First-principles data

According to DSH, cadmium gold fluoride (CdAu2F8) [No. 12] (cell parameters taken from MgAu2F8) has a computed band gap of 6.07 eV.
According to LDA, BaHfSb2 [C2/m] has a density of states within about 0.4 eV of the Fermi energy of 0.285 states/eV per atom.
Experiment gives MnPd (CuAuI type, P4/mmm) an ordered moment of 4.4 μB (for Mn, 298 K, neutron diffraction). At the LDA (VWN) level, L10 MnPd shows a density of states within about 0.4 eV of the Fermi energy of 0.502 states/eV per atom and a maximum site-projected spin moment of 3.724 μB.
At the HSE12 level, tantalum niobium cobalt germanide (Ta3NbCo4Ge4) [No. 215] (uniaxially strained by +0.5% along [110]) shows a computed band gap of 1.94 eV.
At the r2SCAN+D3(BJ) level, lead cadmium iodide (Pb2CdI6) [No. 162] (remark: without LO-TO splitting) shows a highest-frequency Γ mode without LO–TO splitting of 120 cm⁻¹.
According to PBEsol, sodium silver selenide (NaAgSe) [No. 67] (remark: doubtful) has a lattice parameter b of 8.170 Å.
At the LDA level, calcium hafnium oxide (Ca2Hf3O8) [No. 12] (strained +0.75% in shear between [100] and [010]) shows a strain energy of 0.082 meV atom⁻¹ and a σ_shear of 0.253 GPa.
According to PBEsol, Mg2SeTe [R-3m] (remark: without LO-TO splitting) has a highest-frequency Γ mode without LO–TO splitting of 310 cm⁻¹.